[transition-state theory on PBEsol with r²SCAN+rVV10's prefactor] a single W adatom at a B step (with a triangular microfacet) of Cu(111) (remark: the same calculation in r2SCAN+rVV10 missed its lab check on barriers; the adatom is metastable, as it's lower once it enters or rearranges the surface; functionals disagree on its spin; the prefactor is assumed, and may be tenfold off; only a scale, as the barrier is under 3 kT): single-path rate of adatom descent at the step via atomic exchange at 25 °C = 2.3e+11 s⁻¹, single-path rate of adatom descent at the step via atomic exchange at 100 °C = 3.1e+11 s⁻¹, single-path rate of adatom descent at the step via atomic exchange at 250 °C = 4.3e+11 s⁻¹, single-path rate of adatom descent at the step via atomic exchange at 400 °C = 5.2e+11 s⁻¹
[transition-state theory on r²SCAN+rVV10] isolated Co(ads) at step B (triangular microfacet) of Mg(0001) (remark: this method missed its lab check on barriers; the search for paths was incomplete; the adatom is metastable, as it's lower once it enters or rearranges the surface; a saddle lies slightly off the traced path; the prefactor is assumed, and may be tenfold off; only a scale, as the barrier is under 3 kT): single-path rate of adatom descent at the step via atomic exchange at 25 °C = 1.1e+12 s⁻¹, single-path rate of adatom descent at the step via atomic exchange at 100 °C = 1.2e+12 s⁻¹, single-path rate of adatom descent at the step via atomic exchange at 250 °C = 1.5e+12 s⁻¹, single-path rate of adatom descent at the step via atomic exchange at 400 °C = 1.6e+12 s⁻¹
[transition-state theory on RPBE] single Zr atom adsorbed at an A-type, square-microfaceted step of Ni(111) (remark: the same calculation in r2SCAN+rVV10 missed its lab check on barriers; the prefactor is assumed, and may be tenfold off): single-path rate of adatom descent at the step via atomic exchange at 25 °C = 8.8e+09 s⁻¹, single-path rate of adatom descent at the step via atomic exchange at 100 °C = 2.7e+10 s⁻¹, single-path rate of adatom descent at the step via atomic exchange at 250 °C = 9.3e+10 s⁻¹